1. interstitial C atom just below the stepped (211) surface of rhodium, 1.4 C/nm², most stable site at a depth of 2.15–4.3 Å: rev-vdW-DF2 largest shift in a host atom's position 0.14 Å, host deformation energy 0.57 eV
2. bare tetragonal SrTiO3(001), SrO-ended, ordered monolayer of the phosphonic acid C4H11O3P (R-PO(OH)2 → RPO3H* + H*, R = butyl, H* on a surface anion), Γ = 2.2 molecules nm⁻², 2/cell: rev-vdW-DF2 (remark: this kind of calculation missed its lab check; such changes were mostly too negative; protons moved, so the layer isn't quite the equation's product; includes a rearrangement of the surface) vacuum level shift ΔE_vac on coating, excluding band bending 1.87 eV
3. outdiffusion of atomic fluorine at the aluminum/rhodium-terminated RhAl(110) surface, the most weakly bound atom of an adsorbed layer of 10.6 F atoms/nm² (8 per cell), with the others left on the surface, from its most stable site 2.15 to 4.3 Å deep to that on the surface: r2SCAN+rVV10 on rescaled rev-vdW-DF2 geometries (remark: not checked against measurements; the layer reconstructs the surface, and other reconstructions may be lower; metastable, as a structure with a displaced host atom lies over 1 eV lower) overall activation energy (no ZPE) 0.15 eV
4. HfO2/SiO2 gate stack on Si0.75Ge0.25(001) biaxially strained to Si, Si atom (bonded to 1 O at 1.64 Å, 1 S at 2.03 Å and 2 Ge at 2.43 to 2.44 Å; bonded to the added S; at the Si0.75Ge0.25/SiO2 interface at the channel's lower face) at a Si dangling bond (backed by two Ge and one O) with added S (charge -1; 0.9 Å into the amorphous SiO2 from the Si0.75Ge0.25/SiO2 interface at the channel's lower face) in a stack: hybrid DFT (HSE06) (remark: one small model of the interface; the alloy is an ordered stand-in) ground-state Si partial charge from intrinsic atomic orbitals 0.83 e
5. gaseous InH3(OMe2), name: (dimethyl ether)trihydridoindium: G0W0@ωB97X-D3(BJ)//ωB97X-D3(BJ) ionisation energy of occupied level 1, counted from the highest, degenerate levels grouped 9.9 eV
6. amorphous In-Ga oxide (In:Ga = 3:1), O atom (bonded to 3 In; 2.53 Å from the defect) at an O vacancy holding one H (charge +1; as H on metal; the missing O was bonded to 3 In and 1 Ga; nearest metals In at 2.1 Å, Ga at 2.2 Å, In at 2.2 Å, In at 2.5 Å and In at 3.4 Å): HSE06 on r2SCAN geometries (remark: such values missed their lab check; a learned potential made the glass) ¹⁷O quadrupole coupling constant (C_Q) 6.04 MHz
7. HfN (Fm-3m), freestanding (100) thin film (t = 1.13 nm), 5-layer slab at 300 K, current in the [011] direction, from site projections within atomic spheres: DFT (r2SCAN) ballistic conductance projected onto layer 1 from the top (Hf + N), normalized to the total 19.9 %, ballistic conductance projected onto layer 2 from the top (Hf + N), normalized to the total 21.3 %, ballistic conductance projected onto layer 3 from the top (Hf + N), normalized to the total 17.7 %
8. missing oxygen atom near the interface of o-Hf0.5Zr0.5O2(100) on a-Al2O3, interface 1, depth 1.3 Å into a-Al2O3, 3 aluminum neighbors: DFT (r2SCAN) (remark: one site in one model; includes a wider rearrangement of the stack; not converged with the cell's size; a lower structure may be missing; the same calculation in HSE06 missed its lab check) U_eff = E(q+1) + E(q−1) − 2E(q) at q = +1 -0.70 eV
9. Al8SbAs7 (F-43m), O on Sb's site, an ordered alloy: DD-RSH-CAM (remark: a charge may not be stable; this method missed its lab check) transition level ε(+/0) measured from the VBM 1.15 eV, transition level ε(+/0) measured down from the CBM 0.63 eV, transition level ε(0/-) measured from the VBM 1.30 eV, transition level ε(0/-) measured down from the CBM 0.48 eV
10. amorphous In-Zn mixed oxide with a molar In-to-Zn ratio of 1:5, O atom (neighbours Zn at 1.95 Å (which has 4 O), Zn at 2.02 Å (5 O), Zn at 2.06 Å (5 O), In at 2.29 Å (4 O); 2.26 Å from the defect) at an O vacancy with one H 4.0 Å away (charge -1; as H on metal; the missing O was bonded to 4 Zn; the metals nearest to the vacant site are In at 1.9 Å, Zn at 2.0 Å, Zn at 2.0 Å, Zn at 2.0 Å and In at 3.2 Å): LAK on r2SCAN geometries (remark: such values missed their lab check; a learned potential made the glass; it may ionize in a larger cell; metals trap two of the electrons, and in HSE06 such forms are almost never as stable as charge +1) ¹⁷O quadrupole coupling constant (C_Q) 3.12 MHz, asymmetry ηQ of the quadrupole coupling tensor 0.21
11. amorphous Si3N4 slab bearing 4.3 NH2 and 4.3 NH per square nanometer of surface, band of the antisymmetric Si-N stretch of N bonded to Hf and three Si (the higher in wavenumber of 2 such; 2 modes per cell) at the reacting site after the step N-H* + HfCl4 → N-HfCl3* + HCl, in-plane cell area of 1.2 nm²: rev-vdW-DF2 (remark: not checked against measurements; one small patch, and a learned potential made the glass; the product may have lower forms) out-of-plane IR intensity per cell 5.8 km/mol
12. oxidation of the In–P bond in the InP cluster model InCl2(H2O)-PH2 by Br2 in aqueous solution, 3 extra explicit H2O, [etchant] = 1 M, multistep oxidation pathway: ωB97M-V/SMD//B3LYP-D4 (remark: this method missed its lab check; rough, as its top isn't a saddle; the metal has fewer neighbors than in many solids, so may react far more easily than its film; the metal may hold too few waters; ωB97M-V's barriers on metals are below measured ones) gas-phase electronic energy term in the Gibbs free energy barrier ΔG‡ at 25 °C -93.2 kJ mol⁻¹, implicit solvation contribution to the free energy barrier at 25 °C 44.1 kJ mol⁻¹, thermal enthalpy term ΔH‡_therm of the Gibbs energy of activation at 25 °C -1.4 kJ mol⁻¹